At the rVV10 level, O$_{4}$TaW in Cmmm, #65 shows a D(E) averaged from about 0.4 eV below to about 0.4 eV above E$_{F}$ of 0.423 states/eV per atom.

According to PBEsol, a substitutional zirconium impurity at the tantalum site (ZrTa) in ordered Ta$_{0.5}$Nb$_{0.5}$Ru in P4/mmm, #123 (site fraction 1/8) has a D(E) averaged from about 0.4 eV below to about 0.4 eV above E$_{F}$ of 0.862 states/eV per atom.

At the AM05 level, CN$_{5}$Nb$_{2}$Zr$_{4}$ in P2/m, #10 (near configuration) shows a D(E) averaged from about 0.4 eV below to about 0.4 eV above E$_{F}$ of 0.345 states/eV per atom.

At the PBE level, Cl$_{12}$CsK$_{3}$Ta$_{2}$ in P$\bar{4}$m2, #115 (remark: doubtful: the average over energy may be far from the value at the Fermi level itself, and can even change the other way) shows a D(E) averaged from about 0.4 eV below to about 0.4 eV above E$_{F}$ of 0.546 states/eV per atom.

According to PBE, Ge$_{3}$Ti$_{5}$ in P6$_{3}$/mcm, #193 has a D(E) averaged from about 0.4 eV below to about 0.4 eV above E$_{F}$ of 0.728 states/eV per atom.

According to PBE, CNbTa in P3m1, #156 has a D(E) averaged from about 0.4 eV below to about 0.4 eV above E$_{F}$ of 0.363 states/eV per atom.

At the revPBE level, indium monobismuthide (InBi) in P4/nmm, #129 shows a D(E) averaged from about 0.4 eV below to about 0.4 eV above E$_{F}$ of 0.302 states/eV per atom.

At the r²SCAN+SOC level, a substitutional zinc impurity at the lithium site (ZnLi) in Ag$_{3}$Li in P6$_{3}$/mmc, #194 (+3% equibiaxial strain parallel to (0001), Zn doping level 25%) (remark: doubtful) shows a D(E) averaged from about 0.4 eV below to about 0.4 eV above E$_{F}$ of 0.246 states/eV per atom.

According to r2SCAN, CHfNZr in R3m, #160 has a D(E) averaged from about 0.4 eV below to about 0.4 eV above E$_{F}$ of 0.228 states/eV per atom.

According to r²SCAN+rVV10, a neutral N interstitial in WC-type NbN in P-6m2 (36-atom cell) has a D(E) averaged from about 0.4 eV below to about 0.4 eV above E$_{F}$ of 0.158 states/eV per atom.

According to PBEsol, C$_{3}$Ge$_{4}$Si$_{3}$ in Cm, #8 has a D(E) averaged from about 0.4 eV below to about 0.4 eV above E$_{F}$ of 0.191 states/eV per atom.

At the r2SCAN level, a neutral rhenium-on-technetium antisite (ReTc) in O$_{6}$ReTc in P4/mmm, #123 (32-atom host supercell) shows a D(E) averaged from about 0.4 eV below to about 0.4 eV above E$_{F}$ of 0.241 states/eV per atom.

At the PBEsol level, C$_{6}$Mo$_{3}$Nb$_{2}$Zr in P2/m, #10 shows a D(E) averaged from about 0.4 eV below to about 0.4 eV above E$_{F}$ of 0.427 states/eV per atom.

According to PBE, a neutral hafnium-on-titanium antisite (HfTi) in ordered Hf$_{0.75}$Ti$_{0.25}$N in Pm$\bar{3}$m, #221 (32-atom host supercell) has a D(E) averaged from about 0.4 eV below to about 0.4 eV above E$_{F}$ of 0.341 states/eV per atom.

At the PBE level, a neutral native silicon interstitial (Si$_{\mathrm{i}}$) in LaRuSi in P4/nmm, #129 (24-atom host supercell) shows a D(E) averaged from about 0.4 eV below to about 0.4 eV above E$_{F}$ of 0.631 states/eV per atom.

At the PBE level, a substitutional antimony impurity at the arsenic site (SbAs) (next to 3 Hf and 3 Zr) in ordered Hf$_{0.5}$Zr$_{0.5}$As in P$\bar{6}$m2, #187 (25% Sb-doped) shows a D(E) averaged from about 0.4 eV below to about 0.4 eV above E$_{F}$ of 0.506 states/eV per atom.

According to PBEsol, B2 CrFe has a D(E) averaged from about 0.4 eV below to about 0.4 eV above E$_{F}$ of 1.583 states/eV per atom, a spin polarisation in the vicinity of the Fermi level of 56.31 % and a maximum atom-resolved spin moment of 1.339 μ_B.

According to PBE, substitutional manganese (MnAu) in gold (Au) in I4/mmm, #139 (1-in-27 doping, with +1.6% equibiaxial strain parallel to (001)) (remark: doubtful: the k-mesh, or the interpolation on it, may be too coarse) has a D(E) averaged from about 0.4 eV below to about 0.4 eV above E$_{F}$ of 0.548 states/eV per atom.

At the GFN1-xTB (tight binding) level, MgTi2O4 in I41/amd shows a D(E) averaged from about 0.4 eV below to about 0.4 eV above E$_{F}$ of 0.944 states/eV per atom.

At the r2SCAN level, Ta3Nb3CN5 in Pm shows a D(E) averaged from about 0.4 eV below to about 0.4 eV above E$_{F}$ of 0.141 states/eV per atom and an energy relative to the composition-weighted average of TaNbN$_{2}$ and TaNbC$_{2}$ in their Pm forms of -37.69 meV/atom.

At the PBEsol level, a neutral vacancy on the tantalum sublattice (VTa) in NbSi$_{6}$Ta$_{2}$ in C222, #21 (36-atom host supercell) shows a D(E) averaged from about 0.4 eV below to about 0.4 eV above E$_{F}$ of 0.296 states/eV per atom.

At the PBEsol level, a substitutional tellurium impurity at the arsenic site (TeAs) in AsGa$_{2}$N in R3m, #160 (25% Te-doped) shows a D(E) averaged from about 0.4 eV below to about 0.4 eV above E$_{F}$ of 0.169 states/eV per atom.

At the PBE level, a substitutional palladium impurity at the silver site (PdAg) in AgLi$_{3}$ in P6$_{3}$/mmc, #194 (16.7% Pd-doped) shows a D(E) averaged from about 0.4 eV below to about 0.4 eV above E$_{F}$ of 0.355 states/eV per atom.

At the r2SCAN level, a substitutional phosphorus impurity at the carbon site (PC) in As$_{2}$CSc$_{2}$Sr$_{2}$ in P$\bar{6}$m2, #187 (site fraction 1/4) shows a D(E) averaged from about 0.4 eV below to about 0.4 eV above E$_{F}$ of 0.281 states/eV per atom.